Simulation summary

Task: estimate the r²SCAN result for the orthorhombic Hf3Zn5(010) surface (Cmcm).
Answer: surface energy 1.9 J/m²

Q: What does r²SCAN give for PbNb6S8 (P-3)?
A: The formation energy per atom is -1.2 eV atom⁻¹.